Computed values

compound; symmetry; functional; result
Sc2Mg3N; P-3m1; r²SCAN; "density 2.52 g/cm³; energy above competing phases 38 meV/atom; cohesive energy 3.71 eV/atom; states at Fermi level 0.68 per eV per atom"
ZnPtSc2; Fm-3m, #225; r²SCAN; "density 8.11 g/cm³; energy above competing phases -1 meV/atom; cohesive energy 4.69 eV/atom; states at Fermi level 0.50 per eV per atom"
Sn2Ba; P-3m1, #164; r²SCAN; "density 5.77 g/cm³; energy above competing phases -51 meV/atom; cohesive energy 3.55 eV/atom; states at Fermi level 0.04 per eV per atom"
RaB6; Pm-3m, #221; r²SCAN; "density 5.99 g/cm³; energy above competing phases -407 meV/atom; cohesive energy 5.92 eV/atom"